Tl3AgTe2 [P21/m] | r2SCAN+rVV10 | bulk elastic modulus: 29 GPa
trigonal MnNiGa3 [P3m1] | r2SCAN | volume per atom: 14.8 Å³/atom
Rb2LiYBr6 elpasolite [Fm-3m] | r2SCAN | shear modulus: 11 GPa | tensile modulus: 27 GPa
hexagonal YAcCl6 [P-6] | r2SCAN+rVV10 | volume per atom: 26.0 Å³/atom
cubic MnNi6Ge [Fm-3m] | r2SCAN+rVV10 | theoretical density: 9.05 g/cm3 | E_hull (compound itself excluded from the hull): 27 meV/atom | cohesive energy: 4.83 eV/atom | DOS at the Fermi level: 0.53 per eV per atom
Li2SrCu2N2 [I41/amd] | the RPA on formation and cohesion (on PBEsol's orbitals) | cohesive energy in the random-phase approximation: 3.31 eV/atom | RPA energy of formation ΔEf: -0.38 eV/atom
RbCuF6 [R-3m] | r2SCAN | volume per atom: 15.1 Å³/atom
TlSrF5 [P4/mmm] | optB86b-vdW | magnetization M: 0.00 μ_B/atom
hexagonal GeI2 [P6_3mc] | r2SCAN+D4 | formation energy from the elements: -0.31 eV/atom; vs experiment: GeI2 (P-3m1): formation enthalpy = -88.002 kJ/mol (298 K)
orthorhombic TaFeP [Pnma] | r2SCAN | reaction exothermicity with solid sulfur: 1.25 eV/atom
rhombohedral NiPdCl6 [R-3] | r2SCAN+rVV10 | theoretical density: 3.92 g/cm3 | E_hull (compound itself excluded from the hull): 41 meV/atom | cohesive energy: 2.88 eV/atom
KCoFe3O7 [P3] | r2SCAN+U | theoretical density: 4.01 g/cm3